TiWO4 (P2/m)
functional: HSE06 hybrid DFT
theoretical min. direct gap: 0.79 eV

NiCl3 (P312)
functional: HSE06 hybrid DFT
theoretical min. direct gap: 1.81 eV